Simulation summary

Calculations on electrons in MgAgAs-type ErNiSb with HSE06 yield a Seebeck coefficient at 300 K (doping 1e+18 per cm³) of -579 μV/K, a Seebeck coefficient at 300 K (doping 1e+19 per cm³) of -381 μV/K, a Seebeck coefficient at 300 K (doping 1e+20 per cm³) of -189 μV/K and a Seebeck coefficient at 300 K (doping 1e+21 per cm³) of -48 μV/K.
Calculations on holes in RbLuSe2 (R-3m) with r²SCAN with spin–orbit coupling yield a Seebeck coefficient at 300 K (doping 1e+18 per cm³) of 440 μV/K, a Seebeck coefficient at 300 K (doping 1e+19 per cm³) of 249 μV/K, a Seebeck coefficient at 300 K (doping 1e+20 per cm³) of 100 μV/K and a Seebeck coefficient at 300 K (doping 1e+21 per cm³) of 33 μV/K.
Calculations on electrons in half-Heusler LuNiBi with r²SCAN with spin–orbit coupling (remark: The undoped crystal's own electrons and holes change the coefficient by 10 μV/K or more up to 10¹⁹ per cm³ at 300 K, up to 10²⁰ at 600 K and up to 10²⁰ at 900 K, and the second set's often at heavier doping and lower temperature too. Those values hang on the gap, and on giving electrons and holes the same relaxation time. HSE06 gives these bands a gap of 0.09 eV) yield a Seebeck coefficient at 300 K (doping 1e+18 per cm³) of -60 μV/K, a Seebeck coefficient at 300 K (doping 1e+19 per cm³) of -342 μV/K, a Seebeck coefficient at 300 K (doping 1e+20 per cm³) of -214 μV/K and a Seebeck coefficient at 300 K (doping 1e+21 per cm³) of -57 μV/K.
Calculations on holes in BaSnV2O8 (C2/m) with HSE06 with spin–orbit coupling yield a Seebeck coefficient at 300 K (doping 1e+18 per cm³) of 655 μV/K, a Seebeck coefficient at 300 K (doping 1e+19 per cm³) of 457 μV/K, a Seebeck coefficient at 300 K (doping 1e+20 per cm³) of 263 μV/K and a Seebeck coefficient at 300 K (doping 1e+21 per cm³) of 97 μV/K.
With r²SCAN with spin–orbit coupling, we obtain for electrons in MgZn7O8 (P3m1) a Seebeck coefficient at 300 K (doping 1e+18 per cm³) of -304 μV/K, a Seebeck coefficient at 300 K (doping 1e+19 per cm³) of -129 μV/K and a Seebeck coefficient at 300 K (doping 1e+20 per cm³) of -35 μV/K.
Calculations on electrons in MgZn7Se8 (F-43m) with HSE06 with spin–orbit coupling yield a Seebeck coefficient at 300 K (doping 1e+18 per cm³) of -247 μV/K, a Seebeck coefficient at 300 K (doping 1e+19 per cm³) of -89 μV/K and a Seebeck coefficient at 300 K (doping 1e+20 per cm³) of -23 μV/K.
Calculations on holes in AgZnRhF6 (P-31c) with r²SCAN with spin–orbit coupling (remark: The holes are so heavy that they may hop rather than move in bands, which the calculation assumes) yield a Seebeck coefficient at 300 K (doping 1e+18 per cm³) of 741 μV/K, a Seebeck coefficient at 300 K (doping 1e+19 per cm³) of 543 μV/K, a Seebeck coefficient at 300 K (doping 1e+20 per cm³) of 346 μV/K and a Seebeck coefficient at 300 K (doping 1e+21 per cm³) of 153 μV/K.
Calculations on holes in ordered WSe0.5S1.5 (P-6m2) with r²SCAN with spin–orbit coupling (remark: The undoped crystal's own electrons and holes change the coefficient by 10 μV/K or more up to 10¹⁸ per cm³ at 900 K, and the second set's often at heavier doping and lower temperature too. Those values hang on the gap, and on giving electrons and holes the same relaxation time. r2SCAN usually makes a gap too narrow. HSE06 gives these bands a gap of 1.14 eV) yield a Seebeck coefficient at 300 K (doping 1e+18 per cm³) of 422 μV/K, a Seebeck coefficient at 300 K (doping 1e+19 per cm³) of 225 μV/K, a Seebeck coefficient at 300 K (doping 1e+20 per cm³) of 74 μV/K and a Seebeck coefficient at 300 K (doping 1e+21 per cm³) of 26 μV/K.
Calculations on holes in Zn3Mo2O9 (P21/m) with HSE06 with spin–orbit coupling yield a Seebeck coefficient at 300 K (doping 1e+18 per cm³) of 623 μV/K, a Seebeck coefficient at 300 K (doping 1e+19 per cm³) of 425 μV/K, a Seebeck coefficient at 300 K (doping 1e+20 per cm³) of 232 μV/K and a Seebeck coefficient at 300 K (doping 1e+21 per cm³) of 65 μV/K.
With HSE06 with spin–orbit coupling, we obtain for electrons in CaAg2SiTe4 (I-42m) a Seebeck coefficient at 300 K (doping 1e+18 per cm³) of -387 μV/K, a Seebeck coefficient at 300 K (doping 1e+19 per cm³) of -221 μV/K, a Seebeck coefficient at 300 K (doping 1e+20 per cm³) of -109 μV/K and a Seebeck coefficient at 300 K (doping 1e+21 per cm³) of -56 μV/K.
Calculations on electrons in CaLaBiTe (R3m) with HSE06 with spin–orbit coupling yield a Seebeck coefficient at 300 K (doping 1e+18 per cm³) of -314 μV/K, a Seebeck coefficient at 300 K (doping 1e+19 per cm³) of -260 μV/K, a Seebeck coefficient at 300 K (doping 1e+20 per cm³) of -99 μV/K and a Seebeck coefficient at 300 K (doping 1e+21 per cm³) of -25 μV/K.
Calculations on electrons in Ag2TeF6 (P42/mnm) with HSE06 with spin–orbit coupling yield a Seebeck coefficient at 300 K (doping 1e+18 per cm³) of -691 μV/K, a Seebeck coefficient at 300 K (doping 1e+19 per cm³) of -492 μV/K, a Seebeck coefficient at 300 K (doping 1e+20 per cm³) of -295 μV/K and a Seebeck coefficient at 300 K (doping 1e+21 per cm³) of -106 μV/K.
With r²SCAN with spin–orbit coupling, we obtain for electrons in ordered BaTe0.2Se0.8 (Immm) a Seebeck coefficient at 300 K (doping 1e+18 per cm³) of -495 μV/K, a Seebeck coefficient at 300 K (doping 1e+19 per cm³) of -299 μV/K, a Seebeck coefficient at 300 K (doping 1e+20 per cm³) of -123 μV/K and a Seebeck coefficient at 300 K (doping 1e+21 per cm³) of -35 μV/K.
Calculations on electrons in K2NiF4-type Rb2MgF4 (I4/mmm) with HSE06 with spin–orbit coupling yield a Seebeck coefficient at 300 K (doping 1e+18 per cm³) of -406 μV/K, a Seebeck coefficient at 300 K (doping 1e+19 per cm³) of -215 μV/K and a Seebeck coefficient at 300 K (doping 1e+20 per cm³) of -69 μV/K.
Calculations on holes in ordered Cd0.5Zn0.5O (Pna21) with r²SCAN with spin–orbit coupling (remark: The undoped crystal's own electrons and holes change the coefficient by 10 μV/K or more up to 10¹⁹ per cm³ at 600 K and up to 10²⁰ at 900 K, and the second set's often at heavier doping and lower temperature too. Those values, of which some even have their sign reversed, hang on the gap, and on giving electrons and holes the same relaxation time. r2SCAN usually makes a gap too narrow. HSE06 gives these bands a gap of 1.59 eV) yield a Seebeck coefficient at 300 K (doping 1e+18 per cm³) of 617 μV/K, a Seebeck coefficient at 300 K (doping 1e+19 per cm³) of 421 μV/K, a Seebeck coefficient at 300 K (doping 1e+20 per cm³) of 237 μV/K and a Seebeck coefficient at 300 K (doping 1e+21 per cm³) of 96 μV/K.
Calculations on electrons in Ag2ZnSiO4 (Pc) with r²SCAN with spin–orbit coupling (remark: The undoped crystal's own electrons and holes change the coefficient by 10 μV/K or more up to 10¹⁸ per cm³ at 900 K, and the second set's often at heavier doping and lower temperature too. Those values hang on the gap, and on giving electrons and holes the same relaxation time. r2SCAN usually makes a gap too narrow. HSE06 gives these bands a gap of 2.18 eV) yield a Seebeck coefficient at 300 K (doping 1e+18 per cm³) of -359 μV/K, a Seebeck coefficient at 300 K (doping 1e+19 per cm³) of -173 μV/K and a Seebeck coefficient at 300 K (doping 1e+20 per cm³) of -50 μV/K.